Calculated properties

[optB88-vdW//rev-vdW-DF2] splitting of adsorbed CH₃F into adsorbed CH₃ and one fluorine adatom on the silicon-terminated (210) face of HfSi (axis lengths b < c < a) (remark: the same calculation in rev-vdW-DF2 missed its lab check; a structure isn't fully relaxed): activation barrier from the adsorbed reactant = 0.50 eV, energy of the transition state relative to the gas-phase reactant = -0.16 eV
[r2SCAN+rVV10//rev-vdW-DF2] O-transfer step from adsorbed HCO to the Rh(100) surface, HCO* → CH* + O* (remark: the same calculation in rev-vdW-DF2 missed its lab check): activation barrier from the adsorbed reactant = 1.10 eV
[optB88-vdW//rev-vdW-DF2] the reaction Al(dmap)I2* → AlI2* + dmap* on Al/Cu-terminated θ-CuAl2(101), dmap: 1-dimethylamino-2-propoxide (remark: the same calculation in rev-vdW-DF2 missed its lab check; an earlier saddle may be higher): activation barrier from the adsorbed reactant = 0.95 eV, energy of the transition state relative to the gas-phase reactant = -0.65 eV
[r2SCAN+rVV10//rev-vdW-DF2] reaction Mo(C₆H₆)* → Mo* + C₆H₆* on Si-terminated Mo₅Si₃(110) (remark: the same calculation in rev-vdW-DF2 missed its lab check; only an estimate, as no saddle converged): activation barrier from the adsorbed reactant = 2.65 eV
[RPBE//rev-vdW-DF2] reaction N2* → 2 N* on Si-terminated NbSi2(10-12) precovered with 5.9 N per nm², A = 1.53 nm² (remark: the surface itself rearranges; the layer rearranges into a lower form than its reference; counts from the reactant's rearranged layer; the reactant is unbound in this method, so this means little): activation barrier from the adsorbed reactant = 0.83 eV
[optB88-vdW//rev-vdW-DF2] H₂(ad) → 2 H(ad) on the dmpd-precovered Ru(10-15) surface, 1.8 dmpd per nm², 1.69 nm² cell, dmpd: 2,4-dimethylpentadienyl (remark: the same calculation in rev-vdW-DF2 missed its lab check on clean surfaces' barriers; an adsorbed state may be short-lived; it may split as it lands): activation barrier from the adsorbed reactant = 0.01 eV
[rev-vdW-DF2] the reaction Ru(CO)4* → Ru(CO)3* + CO* on Al-terminated RuAl(100) precovered with 7.4 CO per nm², 1.07 nm² cell (remark: this method missed its lab check on clean surfaces' barriers; an adsorbed state may be short-lived): activation barrier from the adsorbed reactant = 0.12 eV
[optB88-vdW//rev-vdW-DF2] the reaction AlH3(N(CH3)3)* → AlH3* + N(CH3)3* on Mo(110) precovered with 14.3 Al per nm², 1.12 nm² cell (remark: the same calculation in rev-vdW-DF2 missed its lab check on clean surfaces' barriers): activation barrier from the adsorbed reactant = 0.62 eV, energy of the transition state relative to the gas-phase reactant = -1.02 eV
[r2SCAN+rVV10//rev-vdW-DF2] Zn(C₂H₅)₂* to Zn(C₂H₅)* + C₂H₅* conversion on an acac-precovered Ir(111) surface (3.1 acac per nm²), 1.61 nm² cell, acac: acetylacetonate (remark: the same calculation in rev-vdW-DF2 missed its lab check on clean surfaces' barriers; it may split as it lands; the layer has a lower arrangement that the search missed; the layer rearranges into a higher form than its reference, and a lower one may exist; the search may have missed a lower arrangement of the layer; getting through the layer probably has a higher barrier): activation barrier from the adsorbed reactant = 0.11 eV
[rev-vdW-DF2] CHCHNH₂(a) → CHCHNH(a) + H(a) on CoSi₂(110)-Co/Si (remark: this method missed its lab check): activation barrier from the adsorbed reactant = 0.96 eV
[optB88-vdW//rev-vdW-DF2] reaction Ni(CH2CHCH2)(Cp)* → Ni(CH2CHCH2)* + (Cp)* on Al/Ni-terminated NiAl(110) precovered with 12.8 Al per nm², A = 0.94 nm² (remark: the same calculation in rev-vdW-DF2 missed its lab check on clean surfaces' barriers; the surface itself rearranges; the barrier may be far too high, as the path may not begin at the reactant's lowest pose; the saddle has no imaginary mode on a rigid slab; DFT didn't follow the whole path): activation barrier from the adsorbed reactant = 1.09 eV, reverse activation barrier from the separately adsorbed products = 2.10 eV
[optB88-vdW//rev-vdW-DF2] dissociation of adsorbed HF into adsorbed F and H on the Si-terminated (111) surface of C54-type TiSi₂ precovered with 15.4 F per nm², A = 1.36 nm² (remark: the same calculation in rev-vdW-DF2 missed its lab check on clean surfaces' barriers; the surface itself rearranges; the layer rearranges into a lower form than its reference; the layer has a lower arrangement that the search missed; counts from the reactant's rearranged layer; may include a further rebuilding of the surface): activation barrier from the adsorbed reactant = 0.60 eV
[r2SCAN+rVV10//rev-vdW-DF2] SiH₃SiH₂–H bond-breaking step Si₂H₆* → SiH₃SiH₂* + H* on Si-terminated TaSi₂(10-12) with 7.9 CH₃ nm⁻² preadsorbed, A = 1.53 nm² (remark: the same calculation in rev-vdW-DF2 missed its lab check on clean surfaces' barriers; the surface itself rearranges; an adsorbed state may be short-lived; it may split as it lands; the layer has a lower arrangement that the search missed; the layer rearranges into a higher form than its reference, and a lower one may exist; the barrier may be too low, as DFT didn't follow the whole path): activation barrier from the adsorbed reactant = 0.12 eV
[optB88-vdW//rev-vdW-DF2] reaction Ni(CH2CHCH2)(Cp)* → Ni(CH2CHCH)(Cp)* + H* on Si-terminated NiSi2(111) precovered with 7.8 Cl per nm², A = 1.15 nm² (remark: the same calculation in rev-vdW-DF2 missed its lab check on clean surfaces' barriers; the surface itself rearranges; the layer rearranges into a higher form than its reference, and a lower one may exist): activation barrier from the adsorbed reactant = 2.31 eV, energy of the transition state relative to the gas-phase reactant = 1.46 eV
[rev-vdW-DF2] reaction cyclo[C(CH3)N(CH3)SiH2N(CH3)]* → SiH2N(C(CH3)(NCH3))(CH3)* on Ni/Si-terminated NiSi(010) (axes b < a < c) (remark: this method missed its lab check): activation barrier from the adsorbed reactant = 0.46 eV
[r2SCAN+rVV10//rev-vdW-DF2] NiN* → Ni* + N* on Al-terminated Ni₂Al₃(10-11) (remark: the same calculation in rev-vdW-DF2 missed its lab check; the saddle has no imaginary mode on a rigid slab; the saddle is mainly another motion than the bond's breaking): activation barrier from the adsorbed reactant = 0.02 eV